Calculated properties

Compound, Space group, Theory, ε_∞ (HSE06)
MgZnSi2O6, R-3, "HSE06, on the structure from r2SCAN+rVV10", 2.31
rhombohedral BaCeO3, R-3c, "HSE06, on the structure from r2SCAN", 4.42
orthorhombic tribasic sodium phosphate, Pnma, "HSE06, on the structure from r2SCAN", 2.25
LiZrPtTl, F-43m, "HSE06, on the structure from r2SCAN+rVV10", 17.01
rhombohedral Lu4Nb2O11, R32, "HSE06, on the structure from r2SCAN", 3.66
cubic O3SbTl, Fd-3m, "HSE06, on the structure from r2SCAN+rVV10", 5.44
NaAu(SO4)2, P21/c, "HSE06, on the structure from r2SCAN", 2.91
monoclinic sodium antimonite, C2/c, "HSE06, on the structure from r2SCAN", 3.91
rhombohedral ordered LiBr0.75Cl0.25, R-3m, "HSE06, on the structure from r2SCAN+rVV10", 3.18
orthorhombic Cs2LiO4V, Cmc21, "HSE06, on the structure from r2SCAN+rVV10", 2.92
trigonal rubidium hexafluorohafnate, P-3m1, "HSE06, on the structure from r2SCAN", 2.08
HgCdSiTe4, I-4, "HSE06, on the structure from r2SCAN+rVV10", 8.09